DFT results

When the Hᵢ–Mg_C center in diamond (carbon) (charge +1, spin 1, about C3v symmetry, nucleus: C with 4 C at 1.50 to 1.55 Å, 2.34 Å from the atom with the most spin, mean of 3 alike) is calculated with PBEsol on HSE06 geometries, the ¹³C isotropic hyperfine parameter a_iso is 6.33 MHz, the ¹³C anisotropic hyperfine parameter b (A∥ = a + 2b) is 1.72 MHz and the net spin within the atom's Voronoi cell is 0.024 electrons. We ran r2SCAN molecular dynamics on the recoil ejection of F from the surface of hydrogen-terminated silicon (100)-(2×1) with singly capped dimer atoms, modified by adding 2.5 × 10¹⁴ cm⁻² of HF (outermost F atom with 1 F-Si bond to the surface, 5.077 eV recoil along the outward surface normal, 1.18 nm² cell, 0 K, single trajectory) (remark: may be off, as the trajectory didn't conserve energy well) and found that its potential energy gained by the system at time 7.81 fs is 1.12 eV, its potential energy gained by the system at time 16.73 fs is 2.33 eV, its potential energy gained by the system at time 51.23 fs is 3.19 eV, its potential energy gained by the system at time 67.73 fs is 3.33 eV, its potential energy gained by the system at time 148.73 fs is 2.80 eV and its potential energy gained by the system at time 282.23 fs is 3.80 eV. When a surface Hf atom (bonded to 6 O, and to O of the adsorbate; 1.6 Å below the adsorbate-free surface's top heavy atom) beside the adsorbed product of the step O-Sn(NMe2)3* + H2O → O-Sn(NMe2)2(OH)* + HNMe2 (earlier: Sn(NMe2)4 binds at O-H and loses NMe2 as HNMe2) on hydroxyl-covered monoclinic HfO₂(-111) with OH densities of 2.3 nm⁻² (terminal) and 2.3 nm⁻² (bridging) (adsorbed at a surface density of 0.76 × 10¹⁴ per cm²) is calculated with r2SCAN ΔSCF on r2SCAN+rVV10 geometries (remark: its lab check passed, but had no case like this; its calibration, in a metal, may not carry over; the product may have lower forms; less sure for a transition metal in a compound), the Hf 4f7/2 BE (vs. E_vac of the adsorbate-free surface, one-point calibration to experiment) is 21.52 eV. When Mg on Al's site next to Si on Al's site in wurtzite AlN [P63mc] (charge +1, spin 1/2, about C1 symmetry, nucleus: Al with 4 N at 1.89 to 1.90 Å, 2.87 Å from the atom with the most spin) is calculated with r2SCAN on HSE06 geometries (remark: rough, as it's sensitive to the k-mesh; the isotropic part lacks core polarization), the isotropic hyperfine parameter a for ²⁷Al is 6.62 MHz and the ²⁷Al anisotropic hyperfine constant b (A∥ = a + 2b) is 0.39 MHz. We ran DFT (r2SCAN) on a free-standing (100) nanofilm (thickness 0.75 nm) of OsAl [Pm-3m, #221] (5 atomic layers, Al-terminated on both sides, T = 300 K, transport along [010]) (remark: not checked against measurements) and found that its ballistic-limit G/W (chemical potential shift Δμ = -0.2 eV) is 6.90 G₀/nm, its ballistic-limit G/W (chemical potential shift Δμ = -0.1 eV) is 6.08 G₀/nm, its ballistic-limit G/W (chemical potential shift Δμ = +0.1 eV) is 5.02 G₀/nm and its ballistic-limit G/W (chemical potential shift Δμ = +0.2 eV) is 4.41 G₀/nm. We ran DFT (r2SCAN) on Cu_Al in InAl₃P₄ [P-43m, #215] (ordered alloy) and found that its QTAIM charge of the Cu atom with the defect in the 0 charge state is 0.40 e and its QTAIM charge of the Cu atom with the defect in the -2 charge state is 0.29 e. We ran HISS + one-dimensional multiphonon theory with HSE06 coupling on the Hᵢ–O_As center in ZB gallium(III) arsenide (μ_tot(q = +1) = 1 μB, μ_tot(q = 0) = 0 μB, q = 0 in a metastable atomic configuration) (remark: one charge is never the lowest (negative U); it has rearranged away from the named sites; one vibration describes it poorly; such values missed their lab check badly, and real capture can be far faster) and found that its direct non-radiative multiphonon capture cross-section for holes at 300 K, defect initially in charge state 0 is 4.9e-15 cm². We ran ωB97M-V//ωB97X-D3(BJ) on the gas-phase ligand-exchange reaction SiBr(CH₃)₃ + Al(CH₃)₃ → Si(CH₃)₄ + Al(CH₃)₂Br and found that its Eckart transmission coefficient for the highest-energy transition state at 100 °C is 1, its Eckart transmission coefficient for the highest-energy transition state at 200 °C is 1, its Eckart transmission coefficient for the highest-energy transition state at 300 °C is 1 and its Eckart transmission coefficient for the highest-energy transition state at 400 °C is 1. We ran HSE06 on r2SCAN+rVV10 geometries on wurtzite AlN with 4.17% Ca and 4.17% Sn on the cation sublattice (σ = 0, Al₄₄Ca₂Sn₂N₄₈ SQS (one configuration), homogeneous P reversal, wurtzite → h-BN-like → inverted wurtzite) and found that its calculated VBM–CBM gap (at the transition state) is 3.8 eV. We ran DFT (PBEsol) on Ta segregated to the coincidence interface between Rh(111) and N-terminated wurtzite AlN(000-1) (areal solute density 1/0.75 nm⁻², commensurate 4:3 surface cells, θ = 30°, ε(AlN) = -0.1%, -0.1%) (remark: the same calculation in r2SCAN missed its lab check; an idealized interface, with no sites tried inside the AlN; includes a transfer of charge that parted faces wouldn't have) and found that its Rice-Wang strengthening energy per solute atom (positive = strengthening, negative = embrittling), solute remaining on the AlN surface is -1.72 eV. We ran rev-vdW-DF2//r2SCAN+rVV10 on F₂ adsorbed on GaN(0001) with NH₂ on 3/4 of the top Ga atoms and NH₃ on the remaining 1/4 (non-dissociative adsorption, θ = 0.95 nm⁻²) (remark: not checked against measurements; the slab has an unscreened polarization field; at best metastable, as a reacted form is lower in r2SCAN+rVV10) and found that its electronic adsorption energy ΔE_ads, exothermic negative is -0.16 eV. We ran DFT (r2SCAN) on Pd_Al in Ga₇AlAs₈ [F-43m, #216] (ordered alloy) (remark: the spin is unsure) and found that its number of unpaired electrons (q = 0) is 1, its number of unpaired electrons (q = -1) is 2, its μ_Pd in the PAW sphere at defect charge state q = 0 is 0.27 μB and its μ_Pd in the PAW sphere at defect charge state q = -1 is 0.60 μB.